Simulation summary

compound & space group & system & theory & remark & result \\
\hline
CoWMo6 & C2/m & - & GGA-PBEsol & not the ground state & E_f 0.1 eV per atom \\
Sc4HfTiIn6 & I4/mmm & - & r²SCAN & - & atomic volume 22 Å³/atom \\
CdY2Ag & P4/mmm & - & WC & - & atomic volume 24 Å³/atom \\
ZrVCu2Ge4 & P4mm & - & r²SCAN & - & e-ph resistivity at 300 K (I ∥ ab) 26.60 μΩ-cm; phonon-induced electrical resistivity in the c direction at 300 K 77.08 μΩ-cm; λep 0.232; electron MFP at 300 K 11.62 nm \\
MgCdHgS3 & P-4m2 & - & PET-OMAD-S (machine-learned potential) & - & bulk modulus K 58 GPa \\
Mg2HgSeTe2 & Cm & using the Cd2HgSeTe2 cell parameters & GGA-PBEsol & - & frequency of the lowest Γ-point optical mode (negative values denote imaginary frequencies) 34.19 cm⁻¹ \\
Sr2PdPtSn6 & Amm2 & - & HISS & - & atomic volume 26 Å³/atom \\
Ba2YAu5S6 & C2/m & - & GGA-PBEsol & doubtful & average ε∞ 10.37; n_avg (long-wavelength limit, mean over directions) 3.220 \\
Sn2Zn2Se3Te & C2 & - & PBE0 & doubtful: it relaxed to a cell whose proportions differ from the given one's by over 8% & atomic volume 28 Å³/atom \\
CdHgZn4Se2Te4 & C2 & - & GGA-PBEsol & - & hole effective mass (harmonic mean over directions) 0.119 m₀; modulus of rigidity (Hill average) 20.56 GPa; Hill-averaged Young's modulus 54.35 GPa; maximum phonon frequency at Γ (simulation cell) 195.5 cm⁻¹; mixing enthalpy with respect to Imm2 HgZn2SeTe2 and Imm2 CdZn2SeTe2 0.055 meV/atom; Poisson's ratio (Hill) 0.322 \\
Pt5AlSn & P4/mmm & - & HSE & without LO-TO splitting & highest optical phonon frequency at Γ 226 cm⁻¹ \\
Na2Mg2AsBi & P4mm & - & PET-OMat-S (machine-learned potential) & - & E_f -0.5 eV per atom \\